First-principles data

Formula; Space group; Method; Result
La2Ni4InAs3; P-4m2; DFT-r2SCAN; centre of gravity of the occupied As 4p states with respect to the Fermi energy -4.00 eV
TiTa5Pt2; P-4m2; DFT-r2SCAN; volume 17 Å³ per atom
C6H14F2MoN2O4; C2/c; r2SCAN+rVV10; "ΔE_hull 162 meV/atom; cohesive energy (E_coh) 4.42 eV atom⁻¹; D_calc 1.97 g/cm³"
Cs2TlPCl6; Fm-3m; r2SCAN+rVV10; theoretical Eg^dir (with SOC) 0.67 eV
BaLaAuTeS2; Cmcm; r2SCAN+rVV10; me* 0.87 m_0
Co12Pt17; I-43m; DFT-r2SCAN; "D(EF) with spin-orbit interaction 0.73 per eV per atom; cohesive energy per atom with spin-orbit coupling (SOC) 5.00 eV atom⁻¹"
Ba2RhCu3Sb4; P-4m2; DFT-r2SCAN; "main component Vzz of the EFG tensor at Ba -1.48 ×10²¹ V/m²; EFG asymmetry parameter η at the Ba site 0.76; magnitude of e²qQ/h at the Ba site 8.46 MHz; frequency of the uppermost Ba NQR line 4.62 MHz; main component Vzz of the EFG tensor at Rh 1.48 ×10²¹ V/m²; EFG asymmetry parameter η at the Rh site 0.00"
MgPd4P2; Cmmm; DFT-r2SCAN; "main component Vzz of the EFG tensor at Mg -1.31 ×10²¹ V/m²; EFG asymmetry parameter η at the Mg site 0.35; magnitude of e²qQ/h at the Mg site 6.30 MHz; frequency of the uppermost Mg NQR line 1.85 MHz; main component Vzz of the EFG tensor at P 1.87 ×10²¹ V/m²; EFG asymmetry parameter η at the P site 0.42"
La2MgCu4Al3; P-4m2; DFT-r2SCAN; volume 19 Å³ per atom
Ba2Au6ZnSi; Fm-3m; DFT-r2SCAN; D_calc 10.5 g/cm³
La3CoGa3Sn2; P-62m; DFT-r2SCAN; Sn 5p contribution to N(EF) in states per eV per Sn atom 0.21
RbY(SO4)2; P2/c; DFT-r2SCAN; "density-of-states mass of conduction electrons 13 m_0; CB effective density of states at 300 K 1.2e+21 per cm³; splitting between the lowest and second-lowest conduction bands 0.00 eV; hole eff. mass 15 m_0; effective hole mass for density of states calculations 15 m_0; effective density of states in the valence band at 300 K 1.4e+21 per cm³"